OFR2 run on W₄Rh₅Zn (P4/mmm) finished: density of states within about 0.4 eV of the Fermi level = 0.521 states/eV per atom
DFT (r2SCAN) run on Mn3WO6 (R3), Au substituting for Mn (site 2 of 3), 1 in 12 finished: net spin moment of the cell = 16 μB, largest spin moment on one atom = 4.308 μB
DFT-PBEsol run on Co3PdNi (R3m), (11-20) surface, 8.9 Å film finished: mean distance to the nearest neighbour = 2.381 Å, distance between the film's outermost nuclei = 8.155 Å, shortest distance between two atoms = 2.295 Å
DFT-PBEsol run on Pb₃SeTe₂(001) surface (Immm), thickness t = 6.7 Å finished: surface energy = 0.50 J/m²